Simulation summary

Task: estimate the r²SCAN result for CaSc4Au5 in P4/mmm.
Answer: calculated bandgap energy 0.0 eV

Task: estimate the r²SCAN result for TaNbFe in I4mm.
Answer: tantalum site moment -0.29 μ_B, niobium site moment -0.35 μ_B and iron site moment 1.94 μ_B

Task: estimate the r²SCAN result for Sc4RhIn3 in P4/mmm.
Answer: minimum Sc–Rh interatomic distance 2.78 Å and minimum Sc–In interatomic distance 3.13 Å

Q: What does r2SCAN+rVV10 give for C32H20Cu2Mo4N4O17 in P-1?
A: The fully spin-polarised energy range at the top of the valence band is 0.10 eV and the energy of the other spin channel's band edge above the conduction band minimum is 0.55 eV.